Formula & System & Theory & Remark & Mean bond length of Cl bound to 1 cation (at the polarization's negative face) [Å] & Mean Bader charge of Cl bound to 1 cation (at the polarization's negative face) [e] & Average bond length d_avg of O coordinated to 3 metal atoms at the surface with negative polarization charge [Å] & Mean atoms-in-molecules (AIM) charge per O atom bonded to 3 cations at the negative (P−) polar face [e] \\
\hline
a free-standing (101) film of 8 cation layers cut from polar orthorhombic (Pca21) Hf0.5Zr0.5O2 & polar axis c, Hf and Zr in alternate planes, with 1 × (O replaced by 2 Cl) on each face per 37 Å² cell & r2SCAN+rVV10 & not checked against measurements; it may have no barrier to the lower form; only metastable & 2.40 & -0.65 & 2.09 & -1.29 \\